Within transition-state theory on RPBE//r²SCAN+rVV10, the etch step (*O)2Si(OH)2 + HF(g) + HF(g) → (*O)SiF(OH)2 + *OH + HF(g) (HF breaking the Si-O back bond, with a second HF as the proton's relay) on amorphous SiO2 surface with an OH density of 4.1 nm⁻² (starting geometry around one Si atom: Si-O bonds of 1.60, 1.63, 1.64 and 1.64 Å, in a cell of 1.45 nm²) (remark: r2SCAN+rVV10 missed its lab check on barriers; a higher saddle may lie on the way; one patch of a glass that a learned potential made; one site of one small amorphous model; the surface is metastable, as it has a lower form) is found to have a log10(k/s⁻¹) from the adsorbed state at 25 °C of -11.8, a log10(k/s⁻¹) from the adsorbed state at 250 °C of -1.9 and a log10(k/s⁻¹) from the adsorbed state at 600 °C of 3.3.

Within transition-state theory on HSE06-D3(BJ)//r²SCAN+rVV10, the etch step (*N)2(*NH)Si(NH2) + HF(g) + NH3(g) → (*N)2(*NH)SiF + NH3(g) + NH3(g) (HF replacing NH2, with NH3 as the proton's relay) on a-Si3N4 (NH2 areal density = 4.3 nm⁻², NH areal density = 4.3 nm⁻²) (four-coordinate Si site, Si-N = 1.71/1.71/1.81/1.85 Å in the initial state, 1.71 Å bond dissociates, 1.16 nm² periodic cell) (remark: r2SCAN+rVV10 missed its lab check on barriers; a proton is already shared or passed in the adsorbed state; its edge-sharing tetrahedra may be unusually reactive; one patch of a glass that a learned potential made; one site of one small amorphous model; the surface is metastable, as it has a lower form) is found to have a log10(k/s⁻¹) for barrier crossing from the adsorbed state at 25 °C of -8.9, a log10(k/s⁻¹) for barrier crossing from the adsorbed state at 250 °C of 0.8 and a log10(k/s⁻¹) for barrier crossing from the adsorbed state at 600 °C of 6.0.